First-principles data

compound	case	functional	remark	estimated final outward KE of ejected F following a recoil of 6.61 eV [eV]
initially adsorbate-free Al(111) slab with F added at an areal density of 1.2 nm⁻²	recoil ejection of F from the surface, outermost F atom with 1 F-Al bond to the surface, recoil along the outward surface normal, 0.83 nm² cell, 0 K	r2SCAN molecular dynamics	not checked against measurements; the fragment may still share charge with the slab where its flight was stopped	0.45